Calculated properties

crystal	space group	theory	remark	ΔE_mix vs. Cmcm Sr2Sb2O7 and Cmcm Ba2Sb2O7 [meV/atom]
BaSrSb2O7	Amm2	AM05	doubtful: it includes the strain energy of another functional's geometry	4.707